First-principles data

According to hybrid DFT (HSE06), intermetallic LaAgZnGa₂ (I4̄m2, #119) has a lowest zone-centre optic mode frequency (negative when imaginary) of 61.80 cm-1.
According to r2SCAN+D3(BJ), AlGaSe2 (Cm) has a lowest zone-centre optic mode frequency (negative when imaginary) of 54.22 cm-1.
At the SevenNet-0 (machine-learned potential) level, BaZn₂GeGa (I4mm, #107) shows a lowest zone-centre optic mode frequency (negative when imaginary) of 39.15 cm-1.
At the DFT (r2SCAN) level, SnGe₄Si (Imm2, #44) shows a lowest zone-centre optic mode frequency (negative when imaginary) of 64.73 cm-1.
At the DFT (r2SCAN) level, Fr₂Na₃Cl₅ (francium sodium chloride) (C2/m, #12) shows a lowest zone-centre optic mode frequency (negative when imaginary) of 37.65 cm-1.
At the CHGNet 0.3.0 (machine-learned potential) level, Sc3NiCu2 (Cmmm) (at 4 GPa) shows a lowest zone-centre optic mode frequency (negative when imaginary) of 31.94 cm-1.
At the DFT-LDA level, SnPtGe (tin platinum germanide) (F4̄3m, #216) shows a lowest zone-centre optic mode frequency (negative when imaginary) of 140.5 cm-1.
At the r2SCAN+D3(BJ)-ATM level, La₂ZnTiO₆ (lanthanum zinc titanate) (R3̄, #148) shows a lowest zone-centre optic mode frequency (negative when imaginary) of -29.53 cm-1, an ε∞ (isotropic average) of 5.181, an orientationally averaged refractive index in the long-wavelength limit of 2.276 and a refractive index difference ne − no of -0.076.
According to DFT (r2SCAN), Sr₂TiSnO₆ (strontium titanium tin oxide) (I4/m, #87) has a lowest zone-centre optic mode frequency (negative when imaginary) of -25.23 cm-1.
According to DFT (r2SCAN), BaSbO₃ (R3̄, #148) ((112̄0) in-plane biaxial strain of -0.75%) has a lowest zone-centre optic mode frequency (negative when imaginary) of 37.73 cm-1.
At the DFT (r2SCAN) level, CaYCuZn (F-43m) shows a lowest zone-centre optic mode frequency (negative when imaginary) of 75.48 cm-1, an electron-phonon interaction constant lambda of 0.419 and an electronic MFP λe (T = 300 K) of 5.671 nm.
At the DFT (PBEsol) level, intermetallic Ti₄PdHg (P4/mmm, #123) shows a lowest zone-centre optic mode frequency (negative when imaginary) of 80.15 cm-1.